With r2SCAN, we obtain for V4PtS8 [No. 194] a mean Bader basin volume (Pt) of 16.7 Å³, a mean Bader basin volume (V) of 9.1 Å³ and a mean Bader basin volume (S) of 20.1 Å³.